Calculated properties

one-shot HSE06 on r²SCAN+rVV10 orbitals and geometries run on polar o-phase (Pca21) HfO2 (111) film with 5 layers of metal ions and vacuum on both sides, polar axis c, with 4 H2O taken up on each face per 45 Å² cell (remark: this method missed its lab check; some molecules are loosely bound and turn easily; sensitive to the arrangement of H; the k-mesh can miss a band edge) finished: ionization energy from the bulk VBM at the positive polar surface = 5.74 eV, IP (bulk VBM, P⁻ surface) = 7.50 eV
rev-vdW-DF2 run on N at the coincidence interface of Ir(111) with two sheets of graphene, one solute atom per 0.83 nm², matched at 13:16 surface cells, rotated by 13.9°, graphene strained by -0.5% and -0.5% (remark: not checked against measurements; an idealized interface, with no sites tried inside the graphene) finished: ΔE_seg for the lowest-energy segregation site, bulk Ir interstitial reference (negative = attractive) = -2.89 eV